formula	system	theory	remark	isotropic ⁹³Nb hyperfine coupling a [MHz]	axial ⁹³Nb hyperfine coupling b (A∥ = a + 2b) [MHz]
baddeleyite-type HfO<sub>2</sub>	pair made of barium incorporated on the hafnium sublattice and niobium incorporated on the hafnium sublattice (Ba<sub>Hf</sub>–Nb<sub>Hf</sub>), charge 0, spin 1/2, about C1 symmetry, nucleus: Nb with 7 O at 1.82 to 2.28 Å, part of the defect, 4.68 Å from the atom with the most spin	r²SCAN on HSE06 geometries	transition-metal guests' couplings missed their lab check; this charge is never the stable one; in a test radical the isotropic part was over 25% off the all-electron value	-0.61	0.20